First-principles data

## zincblende GaP, Cu at the Ga position (CuGa), charge state 0, S = 1, approximately C_3v symmetry
r2SCAN on HSE06 geometries results
remark: sensitive to the k-mesh
net spin on all the Cu atoms: 0.37 electrons
net spin on all the Ga atoms: 0.18 electrons
net spin on all the P atoms: 1.45 electrons